First-principles data

[r²SCAN] 2H-molybdenum(IV) sulfide, Ti-on-Mo substitution, 2H, expt. lattice, -2 charge state: q_Bader(S) averaged over 6 atoms 2.4 Å from the defect center = -0.74 e, q_Bader(Mo) averaged over 6 atoms 3.2 Å from the defect center = 1.22 e, q_Bader(S) averaged over 3 atoms 4.0 Å from the defect center = -0.65 e
[r²SCAN on r²SCAN+rVV10 geometries] hydroxylated monoclinic HfO₂ (1̄11) facet with 2.3 terminal OH and 2.3 μ-OH groups per nm², S atom (in ClOS; bonded to O and Cl, and to O of the surface) of reacted SOCl2 (split into ClOS (on Hf and O) and Cl (on Hf)), 0.76 nm⁻² coverage (remark: other products may be lower): ground-state partial charge on S from Bader analysis = 2.25 e